Calculated properties

Task: estimate the r2SCAN meta-GGA result for Rh2LaP2 in P4/nmm.
Answer: reflectivity (450 nm) 42 %, reflectivity (550 nm) 43 %, reflectivity (633 nm) 51 % and reflectivity (650 nm) 51 %

Task: estimate the r2SCAN meta-GGA result for Zn5Cu4Y2 in Immm.
Answer: reflectivity (450 nm) 51 %, reflectivity (550 nm) 67 %, reflectivity (633 nm) 70 % and reflectivity (650 nm) 70 %

Task: estimate the r2SCAN meta-GGA result for Ta4GaC2P in P-6m2.
Answer: reflectivity (450 nm) 48 %, reflectivity (550 nm) 45 %, reflectivity (633 nm) 49 % and reflectivity (650 nm) 49 %

Q: What does r2SCAN meta-GGA give for Ti2Ta2NbC5 in R3m?
A: The reflectivity (450 nm) is 38 %, the reflectivity (550 nm) is 35 %, the reflectivity (633 nm) is 38 % and the reflectivity (650 nm) is 40 %.

Q: What does r2SCAN meta-GGA give for YMg4Ag5 in P4/mmm?
A: The reflectivity (450 nm) is 73 %, the reflectivity (550 nm) is 62 %, the reflectivity (633 nm) is 68 % and the reflectivity (650 nm) is 70 %.

Q: What does r2SCAN meta-GGA give for AlAu2Cu2MgSc2 in P-4m2?
A: The reflectivity (450 nm) is 36 %, the reflectivity (550 nm) is 47 %, the reflectivity (633 nm) is 61 % and the reflectivity (650 nm) is 63 %.

Q: What does r2SCAN meta-GGA give for Pd4Ca2GeAs3 in P-4m2?
A: The reflectivity (450 nm) is 30 %, the reflectivity (550 nm) is 58 %, the reflectivity (633 nm) is 65 % and the reflectivity (650 nm) is 66 %.

Q: What does r2SCAN meta-GGA give for In12PtY4 in Im-3m?
A: The reflectivity (450 nm) is 64 %, the reflectivity (550 nm) is 67 %, the reflectivity (633 nm) is 64 % and the reflectivity (650 nm) is 63 %.

Task: estimate the r2SCAN meta-GGA result for Sc3AsS2 in P-3m1.
Answer: reflectivity (450 nm) 27 %, reflectivity (550 nm) 26 %, reflectivity (633 nm) 19 % and reflectivity (650 nm) 19 %

Q: What does r2SCAN meta-GGA give for Al4Ni3Co in P4/mmm?
A: The reflectivity (450 nm) is 42 %, the reflectivity (550 nm) is 35 %, the reflectivity (633 nm) is 42 % and the reflectivity (650 nm) is 44 %.

Q: What does r2SCAN meta-GGA give for W3B2 in Immm?
A: The reflectivity (450 nm) is 51 %, the reflectivity (550 nm) is 56 %, the reflectivity (633 nm) is 60 % and the reflectivity (650 nm) is 61 %.

Task: estimate the r2SCAN meta-GGA result for Pd2NiSb2 in Ibam.
Answer: reflectivity (450 nm) 58 %, reflectivity (550 nm) 58 %, reflectivity (633 nm) 62 % and reflectivity (650 nm) 62 %

Q: What does r2SCAN meta-GGA give for AlZnAgCu in P4mm?
A: The reflectivity (450 nm) is 68 %, the reflectivity (550 nm) is 66 %, the reflectivity (633 nm) is 64 % and the reflectivity (650 nm) is 64 %.

Task: estimate the r2SCAN meta-GGA result for Sn2PdRhCa in P4/nmm.
Answer: reflectivity (450 nm) 48 %, reflectivity (550 nm) 64 %, reflectivity (633 nm) 63 % and reflectivity (650 nm) 63 %

Task: estimate the r2SCAN meta-GGA result for InZnTi4C2 in P-6m2.
Answer: reflectivity (450 nm) 47 %, reflectivity (550 nm) 46 %, reflectivity (633 nm) 44 % and reflectivity (650 nm) 43 %

Q: What does r2SCAN meta-GGA give for Pd2TbSi in Pnma?
A: The reflectivity (450 nm) is 46 %, the reflectivity (550 nm) is 53 %, the reflectivity (633 nm) is 54 % and the reflectivity (650 nm) is 53 %.